Calculated properties

Al(OMe)3 adsorbed on hydroxylated α-Al2O3(0001), with 15.3 bridging OH per nm², coverage 0.73 per nm², intact by HSE06-D3//r²SCAN+rVV10 (remark: not checked against measurements; counts from the monomer, though the vapour can be largely dimers) -> electronic adsorption energy ΔE_ads, exothermic negative -2.77 eV
MeOH adsorbed on hydroxylated monoclinic ZrO2(-111), with 4.5 bridging OH per nm², intact molecule, surface coverage 0.75 nm^-2 by RPA@PBEsol//r²SCAN+rVV10 (remark: not checked against measurements; a bond of the surface opens) -> electronic adsorption energy ΔE_ads, exothermic negative -1.16 eV
CF2 adsorbed on TiN(111), with a full layer of NH in the places of the next N, coverage 1.08 per nm², intact by rev-vdW-DF2 (remark: not checked against measurements; an idealized termination; at best metastable, as a reacted form is lower in r2SCAN+rVV10) -> electronic adsorption energy ΔE_ads, exothermic negative -1.33 eV
SiF4 adsorbed on hydroxylated monoclinic HfO2(-111), with 2.3 terminal OH and 2.3 bridging OH per nm², coverage 0.76 per nm², intact by RPBE-D3//r²SCAN+rVV10 (remark: not checked against measurements) -> electronic adsorption energy ΔE_ads, exothermic negative -1.26 eV
BCl3 on clean InP(110), intact molecule, surface coverage 0.68 nm^-2 by rev-vdW-DF2//r²SCAN+rVV10 (remark: the same calculation in r2SCAN+rVV10 missed its lab check) -> electronic adsorption energy ΔE_ads, exothermic negative -1.31 eV
adsorbed SF6 on hydroxylated anatase-TiO2(001), 4.7 terminal OH/nm², intact molecule, surface coverage 0.78 nm^-2 by r²SCAN+rVV10 (remark: not checked against measurements; the real surface's reconstruction is left out) -> electronic adsorption energy ΔE_ads, exothermic negative -0.32 eV
CH3NCH2 adsorbed on the Ir(111) surface by optB88-vdW//rev-vdW-DF2 (remark: the same calculation in rev-vdW-DF2 missed its lab check) -> adsorbate binding energy (negative = attractive) -1.90 eV, E_f [CH4(g)/NH3(g)/H2(g) reference] 1.14 eV
W(CO)6 adsorbed on bare Cu2O(111), coverage 0.81 per nm², intact by rev-vdW-DF2//r²SCAN+rVV10 (remark: not checked against measurements; the surface is metastable, as it has a lower form; a bond of the surface opens) -> electronic adsorption energy ΔE_ads, exothermic negative -1.04 eV
H2S adsorbed on bare bixbyite-structured In2O3(111), intact molecule, surface coverage 0.56 nm^-2 by HSE06-D3//r²SCAN+rVV10 (remark: not checked against measurements; at best metastable, as a reacted form is lower in r2SCAN+rVV10) -> electronic adsorption energy ΔE_ads, exothermic negative -0.72 eV
HNMe2 adsorbed on bare wurtzite ZnO(10-10), coverage 0.75 per nm², intact by rev-vdW-DF2//r²SCAN+rVV10 -> electronic adsorption energy ΔE_ads, exothermic negative -1.60 eV
CH2 on clean RuAl(110), intact molecule, surface coverage 1.00 nm^-2 by vdW-DF2 (remark: the same calculation in r2SCAN+rVV10 missed its lab check) -> electronic adsorption energy ΔE_ads, exothermic negative -3.75 eV
SiH4 on amorphous SiO2 with 2.1 trimethylsiloxy (OSiMe3) and 2.1 OH groups per nm², intact molecule, surface coverage 0.69 nm^-2 by HSE06-D3//r²SCAN+rVV10 (remark: not checked against measurements; distant slab atoms move, so it may depend on the cell's size; one small patch, and a learned potential made the glass; the surface is metastable, as it has a lower form) -> electronic adsorption energy ΔE_ads, exothermic negative -0.39 eV
PH3 on the Al/Ir-terminated (110) surface of IrAl by optB88-vdW//rev-vdW-DF2 (remark: the same calculation in rev-vdW-DF2 missed its lab check) -> adsorbate binding energy (negative = attractive) -1.73 eV
CF3COOH adsorbed on Ru(0001), with a full layer of H in fcc hollows, coverage 0.99 per nm², intact by vdW-DF2 (remark: not checked against measurements; at best metastable, as a reacted form is lower in r2SCAN+rVV10) -> electronic adsorption energy ΔE_ads, exothermic negative -0.32 eV
SiH2(CH3)2 adsorbed on the Mo(110) surface by rev-vdW-DF2 (remark: this method missed its lab check; some starts fell apart, so it may be short-lived) -> adsorbate binding energy (negative = attractive) -2.12 eV, E_f [CH4(g)/SiH4(g)/H2(g) reference] -1.65 eV
β-phase Si3N4(0001) with 6.0 NH2 and 6.0 NH per square nanometre and WF6 adsorbed on it, intact molecule, surface coverage 0.67 nm^-2 by RPA@PBEsol//r²SCAN+rVV10 (remark: not checked against measurements) -> electronic adsorption energy ΔE_ads, exothermic negative -0.83 eV